Compound  Symmetry  System  Theory  N(E) within ~0.2 eV of E_F [states/eV per atom]  max. atomic spin moment m_s [μ_B]
corundum V2O3  R-3c  (0001) surface, 4.7 Å film  DFT-LDA  0.781  2.175